{"formula": "Ag8Hg3MnGe4O16", "sg": "Imm2", "xc": "DFT-r2SCAN", "formation energy from the elements [eV/atom]": -0.90}
{"formula": "Al6BC18Ti24", "sg": "#189", "case": "spin-paired calculation", "xc": "DFT-r2SCAN", "formation energy from the elements [eV/atom]": -0.86}
{"formula": "CuTe2Y", "sg": "#156", "xc": "r²SCAN+rVV10", "formation energy from the elements [eV/atom]": -1.05}
{"formula": "F44IrPa3Sr8", "sg": "#1", "case": "spin-paired calculation", "xc": "DFT-r2SCAN", "formation energy from the elements [eV/atom]": -3.29}
{"formula": "NbV2Te6", "sg": "C2/m", "xc": "r²SCAN+rVV10", "formation energy from the elements [eV/atom]": -0.48}
{"formula": "Fe2Ga3", "sg": "#164", "xc": "DFT-r2SCAN", "formation energy from the elements [eV/atom]": -0.10}
{"formula": "CdCl32Mg3Tl24", "sg": "#221", "xc": "HSEsol", "formation energy from the elements [eV/atom]": -1.18}
{"formula": "Li3DyPd8Sn4", "sg": "P4/mmm", "xc": "DFT-r2SCAN", "formation energy from the elements [eV/atom]": -0.69}
{"formula": "FeNi7", "sg": "#225", "xc": "DFT-r2SCAN", "formation energy from the elements [eV/atom]": -0.05}
{"formula": "ordered CdSe0.5S0.5", "sg": "#115", "xc": "r²SCAN+rVV10", "formation energy from the elements [eV/atom]": -0.75}
{"formula": "Be7HgSb16Sn8", "sg": "#82", "xc": "HSEsol", "formation energy from the elements [eV/atom]": -0.03}
{"formula": "Pd7Ag2", "sg": "P-31m", "xc": "DFT-r2SCAN", "formation energy from the elements [eV/atom]": -0.02}